First-principles data

crystal & space group & functional & result \\
\hline
Co₄InO₈ & C2/m, No. 12 & r2SCAN+U & magnetization M 0.00 μB per atom \\
Ca₂Ni₂In & Cmmm, No. 65 & DFT (r2SCAN) & plasma energy ħω_p 4.46 eV; root-mean-square Fermi velocity 5.02 ×10⁵ m/s; bulk resistivity × electron mean free path 13.8 ×10⁻¹⁶ Ω m²; ω_p,min 4.38 eV; largest intraband plasma frequency 4.53 eV; resistivity scaling figure of merit ρλ for the best axis 12.3 ×10⁻¹⁶ Ω m² \\
Cu2AuSi & Pmmm & DFT (r2SCAN) & interband part of Im ε(ω) at a photon energy of 3 eV 10; interband part of Im ε(ω) at a photon energy of 5 eV 7.2 \\
Sr₃Au₄ & Immm, No. 71 & DFT (r2SCAN) & width of the hyperbolic region 0.00 eV; interband ε_2 averaged over 800–2500 nm 15 \\
NiCr₃(OH)₆Cl₂ & R3̄m, No. 166 & hybrid DFT (HSE06) & calculated energy gap 3.71 eV \\
Ti3MoMn2 & P4/mmm & DFT (r2SCAN) & compression modulus 101 GPa \\
Cs₆HBr₅ & C2/m, No. 12 & r2SCAN+rVV10 & cell volume per atom 44.8 Å³/atom \\
CaLaAuSe₃ & Cmcm, No. 63 & r2SCAN+rVV10 & 44 component of the elastic stiffness tensor in Voigt notation 6.5 GPa; 55 component of the elastic stiffness tensor in Voigt notation 24.8 GPa; 66 component of the elastic stiffness tensor in Voigt notation 24.6 GPa \\